First-principles data

When a neutral silicon-site vacancy (6-fold site) in gamma-silicon nitride (Fd3̄m, No. 227) (28-atom cell, N-rich) is calculated with DFT (PBE), the formation enthalpy is 6.80 eV. When LaO₇TaY₂ (Cmcm, No. 63) is calculated with MACE-MPA-0 (machine-learned potential), the maximum zone-centre vibrational frequency of the computational cell is 855.6 cm-1. When a (11-20) film of In₂PSb (about 8 Å thick (on the ordered crystal's own axes), with N for the outermost P) is calculated with DFT (PBE), the average nearest-neighbor distance ⟨dNN⟩ is 2.428 Å, the separation of the outermost nuclei along the surface normal is 6.928 Å and the substituent–host nearest-neighbor distance in the film is 2.182 Å. We ran PET-MAD-S 1.6 (machine-learned potential) on HfZrC2 (R-3m) and found that its formation enthalpy is -1.09 eV atom⁻¹. When the (110) facet of half-Heusler CoMnSb (F4̄3m, No. 216) (8.2 Å film) is calculated with DFT (PBE), the total magnetic moment per atom is 1.02 Bohr magnetons per atom. We ran DFT (PBEsol) on Al₂N₃Y (Cmc2₁, No. 36) and found that its length of lattice vector a is 10.12 Å, its b lattice parameter is 5.745 Å and its c-axis lattice parameter is 5.104 Å. When an indium substitutional on molybdenum in MoN₂Nb (P3̄m1, No. 164) (1 in 8) is calculated with DFT (PBE) (remark: doubtful: it includes the strain energy of another functional's geometry), the ΔE_sub is 2.13 eV. When a sheet of MoS₂Se₂W (Pm, No. 6) (1 layer) is calculated with r2SCAN+rVV10 (remark: doubtful), the VBM depth below vacuum is 6.13 eV. When the (010) facet of Si₂TiZr (Pmn2₁, No. 31) (13.5 Å film) is calculated with DFT (PBE), the workfunction is 2.62 eV. We ran HSE06 hybrid DFT on a sheet of ZrTiPt2Se4Te4 and found that its computed band-gap energy is 0.78 eV. When a neutral chlorine-site vacancy (next to 8 Cl, 2 Lu and 1 Y) in Cl₆LuY (P6̄, No. 174) (24-atom cell) is calculated with DFT (PBEsol) (remark: doubtful: it relaxed to a cell whose proportions differ from the given one's by over 8%), the total magnetic moment per cell is 1 μB and the largest single-site spin moment (m_max) is 0.170 μB. We ran DFT-LDA on the (010) facet of C₆LiNa₅ (Imm2, No. 44) (18.2 Å film) and found that its VBM depth below vacuum is 4.94 eV. We ran DFT (PBEsol) on the (110) facet of As₄Ta₅ (I4/m, No. 87) (6.9 Å film) and found that its workfunction is 4.02 eV. When a neutral N vacancy (site 3 of 6) in GaAl2N3 (Cm) (36-atom cell, from the pure elements) is calculated with DFT (PBEsol), the formation enthalpy is 5.44 eV. When the (110) facet of AgAl₂Cu (P4mm, No. 99) (7.9 Å film) is calculated with DFT-LDA (remark: doubtful: it includes the strain energy of another functional's geometry), the surface energy γ is 1.29 J m-2. We ran r2SCAN meta-GGA on LiMg₁₄Zr (Amm2, No. 38) and found that its density of states within about 0.4 eV of the Fermi energy is 0.451 states/eV per atom. We ran DFT (PBEsol) on a (001) film of copper (about 7 Å thick, with Co for the outermost Cu) and found that its average nearest-neighbor distance ⟨dNN⟩ is 2.485 Å, its separation of the outermost nuclei along the surface normal is 5.254 Å and its substituent–host nearest-neighbor distance in the film is 2.485 Å. When an antimony substitutional on selenium (site 1 of 3) in CdMgSSe (Pmm2, No. 25) (1 in 6) is calculated with SevenNet-0 (machine-learned potential), the ΔE_sub is 2.37 eV. When a (11-20) film of CrNiTe₂ (about 8 Å thick, with Se for the outermost Te) is calculated with DFT (PBE), the density of states within about 0.2 eV of the Fermi energy is 0.722 states/eV per atom, the spin polarisation near the Fermi level is 35.03 % and the largest single-site spin moment (m_max) is 3.136 μB. When the (110) facet of GaLi₂PTe (P4/mmm, No. 123) (10.2 Å film) is calculated with r2SCAN meta-GGA, the workfunction is 4.72 eV. When the (112̄0) facet of CsI₂Rb (R3̄m, No. 166) (5.4 Å film) is calculated with HSE06@PBE, the electron affinity χ is 1.51 eV. We ran DFT-LDA on the (100) surface of Pd2Ni5 (C2/m) (4.2 Å film) and found that its workfunction is 5.18 eV. We ran MS2 on a neutral phosphorus-site vacancy in B₄P₃Sb (P4̄3m, No. 215) (32-atom cell, from the pure elements) (remark: doubtful: it includes the strain energy of another functional's geometry) and found that its formation enthalpy is 5.66 eV. We ran PBE+D3(BJ) on a neutral aluminum antisite on the indium site in Al₂GaInN₄ (Pm, No. 6) (32-atom cell) and found that its computed largest gap near EF is 2.288 eV and its computed HOMO-LUMO energy gap ΔEHL is 2.288 eV.